| Formula | Case | Functional | Remark | Result |
|---|---|---|---|---|
| amorphous In2O3 | O atom (neighbours In at 2.00 Å (which has 5 O), In at 2.07 Å (5 O), In at 2.12 Å (5 O)), defect-free, quenched sample 5, 1 eV broadening, energy scale calibrated to ZnO's measured peak | r²SCAN with half a core hole | such values missed their lab check; a learned potential made the glass | O K-edge XANES onset energy at σ = 0.25 Mb 531.19 eV; normalized first moment of the O K-edge XAS spectrum over 528–548 eV 538.51 eV; position of the 1st of 4 absorption peaks at the O K edge 533.7 eV; photon energy of O K-edge absorption peak 2 of 4 536.8 eV; O K-edge absorption peak energy (3rd of 4 peaks) 540.3 eV; O K-edge XANES peak energy (peak 4 of 4) 544.9 eV |
| amorphous Ga-Zn oxide (Ga:Zn = 1:1) | O atom (neighbours Ga at 1.79 Å (which has 4 O), Ga at 1.80 Å (4 O)), defect-free, quenched sample 8, rearranged to a lower form, 1 eV broadening, energy scale calibrated to ZnO's measured peak | r²SCAN with half a core hole | such values missed their lab check; a learned potential made the glass | O K-edge XANES onset energy at σ = 0.25 Mb 531.64 eV; normalized first moment of the O K-edge XAS spectrum over 528–548 eV 538.91 eV; position of the 1st of 4 absorption peaks at the O K edge 534.7 eV; photon energy of O K-edge absorption peak 2 of 4 539.1 eV; O K-edge absorption peak energy (3rd of 4 peaks) 544.7 eV; O K-edge XANES peak energy (peak 4 of 4) 547.1 eV |
| amorphous In-Ga-Zn oxide (In:Ga:Zn = 4:2:3) | O atom (neighbours Ga at 2.04 Å (which has 5 O), Zn at 2.06 Å (4 O), In at 2.11 Å (4 O), In at 2.26 Å (6 O); 2.77 Å from the defect) at an O vacancy (charge +2; the missing O was bonded to 1 In, 1 Ga and 1 Zn; nearest metals In at 2.3 Å, Zn at 2.7 Å, Zn at 2.7 Å, Ga at 3.2 Å and Ga at 3.4 Å), 1 eV broadening, energy scale calibrated to ZnO's measured peak | r²SCAN with a full core hole | such values missed their lab check; a learned potential made the glass; includes a lasting rearrangement of the glass | O K-edge XANES onset energy at σ = 0.25 Mb 530.64 eV; normalized first moment of the O K-edge XAS spectrum over 528–548 eV 538.59 eV; position of the 1st of 3 absorption peaks at the O K edge 534.5 eV; photon energy of O K-edge absorption peak 2 of 3 541.2 eV; O K-edge absorption peak energy (3rd of 3 peaks) 544.0 eV |
| amorphous InGaZnO4 of low density (4.75 g/cm³) | O atom (neighbours Ga at 1.83 Å (which has 4 O), Zn at 1.90 Å (3 O), In at 2.10 Å (5 O); 2.88 Å from the defect) at an O vacancy (charge +2; the missing O was bonded to 2 Ga and 1 Zn; nearest metals Ga at 2.5 Å, Ga at 2.9 Å, Zn at 3.0 Å, Ga at 3.6 Å and In at 3.8 Å), 1 eV broadening, energy scale calibrated to ZnO's measured peak | r²SCAN with a full core hole | such values missed their lab check; a learned potential made the glass | O K-edge XANES onset energy at σ = 0.25 Mb 532.33 eV; normalized first moment of the O K-edge XAS spectrum over 528–548 eV 538.52 eV; position of the 1st of 3 absorption peaks at the O K edge 534.3 eV; photon energy of O K-edge absorption peak 2 of 3 539.2 eV; O K-edge absorption peak energy (3rd of 3 peaks) 543.5 eV |
| amorphous gallium zinc oxide with an atomic Ga:Zn ratio of 5:1 | O atom (of a hydroxyl; neighbours Ga at 1.86 Å (which has 4 O), Ga at 2.04 Å (5 O); H at 1.007 Å; 1.01 Å from the defect) at interstitial H (charge +1; as a hydroxyl; nearest metals Ga at 2.3 Å, Ga at 2.5 Å, Zn at 2.6 Å, Ga at 2.6 Å and Zn at 3.1 Å), 1 eV line broadening, absolute energy scale set by the measured peak of ZnO | r²SCAN with a full core hole | such values missed their lab check; a learned potential made the glass | O K-edge XANES onset energy at σ = 0.25 Mb 533.30 eV; normalized first moment of the O K-edge XAS spectrum over 528–548 eV 540.12 eV; position of the 1st of 4 absorption peaks at the O K edge 534.4 eV; photon energy of O K-edge absorption peak 2 of 4 537.3 eV; O K-edge absorption peak energy (3rd of 4 peaks) 540.4 eV; O K-edge XANES peak energy (peak 4 of 4) 545.1 eV |
| amorphous gallium zinc oxide with an atomic Ga:Zn ratio of 1:5 | O atom (neighbours Zn at 1.87 Å (which has 4 O), Zn at 1.91 Å (4 O), Zn at 2.01 Å (4 O), Zn at 2.02 Å (4 O)), pristine structure from quench run 6, 1 eV line broadening, absolute energy scale set by the measured peak of ZnO | r²SCAN with half a core hole | such values missed their lab check; a learned potential made the glass | O K-edge XANES onset energy at σ = 0.25 Mb 532.00 eV; normalized first moment of the O K-edge XAS spectrum over 528–548 eV 539.06 eV; position of the 1st of 3 absorption peaks at the O K edge 537.1 eV; photon energy of O K-edge absorption peak 2 of 3 540.9 eV; O K-edge absorption peak energy (3rd of 3 peaks) 542.8 eV |
| amorphous indium gallium oxide with an atomic In:Ga ratio of 1:5 | O atom (neighbours Ga at 1.95 Å (which has 4 O), Ga at 1.98 Å (5 O), Ga at 2.01 Å (5 O), Ga at 2.27 Å (5 O); 3.87 Å from the defect) at an O vacancy (charge +2; the missing O was bonded to 1 In and 2 Ga; nearest metals Ga at 2.4 Å, Ga at 2.6 Å, In at 2.6 Å, In at 3.0 Å and Ga at 3.1 Å), 1 eV line broadening, absolute energy scale set by the measured peak of ZnO | r²SCAN with half a core hole | such values missed their lab check; a learned potential made the glass; includes a lasting rearrangement of the glass | O K-edge XANES onset energy at σ = 0.25 Mb 532.57 eV; normalized first moment of the O K-edge XAS spectrum over 528–548 eV 539.15 eV; position of the 1st of 3 absorption peaks at the O K edge 535.4 eV; photon energy of O K-edge absorption peak 2 of 3 541.1 eV; O K-edge absorption peak energy (3rd of 3 peaks) 545.9 eV |
| amorphous In-Ga-Zn oxide (In:Ga:Zn = 1:1:2) | O atom (neighbours Zn at 1.89 Å (which has 4 O), Zn at 2.04 Å (5 O), Zn at 2.09 Å (4 O), Zn at 2.10 Å (4 O)), defect-free, quenched sample 6, 1 eV broadening, energy scale calibrated to ZnO's measured peak | r²SCAN with half a core hole | such values missed their lab check; a learned potential made the glass | O K-edge XANES onset energy at σ = 0.25 Mb 531.95 eV; normalized first moment of the O K-edge XAS spectrum over 528–548 eV 538.47 eV; position of the 1st of 2 absorption peaks at the O K edge 535.4 eV; photon energy of O K-edge absorption peak 2 of 2 547.1 eV |
| amorphous indium zinc oxide with an atomic In:Zn ratio of 1:5 | O atom (of a hydroxyl; neighbours Zn at 1.98 Å (which has 4 O), Zn at 2.00 Å (4 O), Zn at 2.13 Å (4 O); H at 0.968 Å; 0.97 Å from the defect) at interstitial H (charge +1; as a hydroxyl; nearest metals Zn at 2.5 Å, Zn at 2.5 Å, Zn at 2.6 Å, Zn at 2.7 Å and Zn at 2.8 Å), 1 eV line broadening, absolute energy scale set by the measured peak of ZnO | LAK with a full core hole on r²SCAN geometries | such values missed their lab check; a learned potential made the glass; includes a lasting rearrangement of the glass | O K-edge XANES onset energy at σ = 0.25 Mb 532.99 eV; normalized first moment of the O K-edge XAS spectrum over 528–548 eV 539.38 eV; position of the 1st of 3 absorption peaks at the O K edge 536.5 eV; photon energy of O K-edge absorption peak 2 of 3 538.8 eV; O K-edge absorption peak energy (3rd of 3 peaks) 542.8 eV |
| a-InGaZnO (In:Ga:Zn = 2:3:1) | O atom (neighbours In at 2.05 Å (which has 4 O), In at 2.08 Å (5 O), In at 2.11 Å (5 O)), pristine structure from quench run 7, 1 eV line broadening, absolute energy scale set by the measured peak of ZnO | r²SCAN with a full core hole | such values missed their lab check; a learned potential made the glass | O K-edge XANES onset energy at σ = 0.25 Mb 531.30 eV; normalized first moment of the O K-edge XAS spectrum over 528–548 eV 538.30 eV; position of the 1st of 3 absorption peaks at the O K edge 532.7 eV; photon energy of O K-edge absorption peak 2 of 3 536.8 eV; O K-edge absorption peak energy (3rd of 3 peaks) 538.5 eV |
| a-InGaZnO (In:Ga:Zn = 3:2:1) | O atom (neighbours Ga at 1.85 Å (which has 4 O), Zn at 1.95 Å (4 O), In at 2.16 Å (5 O)), pristine structure from quench run 1, 1 eV line broadening, absolute energy scale set by the measured peak of ZnO | r²SCAN with a full core hole | such values missed their lab check; a learned potential made the glass | O K-edge XANES onset energy at σ = 0.25 Mb 531.50 eV; normalized first moment of the O K-edge XAS spectrum over 528–548 eV 538.53 eV; position of the 1st of 4 absorption peaks at the O K edge 534.3 eV; photon energy of O K-edge absorption peak 2 of 4 538.1 eV; O K-edge absorption peak energy (3rd of 4 peaks) 540.0 eV; O K-edge XANES peak energy (peak 4 of 4) 545.3 eV |
| a-InGaZnO (In:Ga:Zn = 10:1:1) | O atom (neighbours In at 2.15 Å (which has 5 O), In at 2.23 Å (5 O), In at 2.29 Å (6 O), In at 2.33 Å (5 O)), pristine structure from quench run 6, 1 eV line broadening, absolute energy scale set by the measured peak of ZnO | LAK with a full core hole on r²SCAN geometries | such values missed their lab check; a learned potential made the glass | O K-edge XANES onset energy at σ = 0.25 Mb 531.15 eV; normalized first moment of the O K-edge XAS spectrum over 528–548 eV 537.91 eV; position of the 1st of 2 absorption peaks at the O K edge 532.7 eV; photon energy of O K-edge absorption peak 2 of 2 537.8 eV |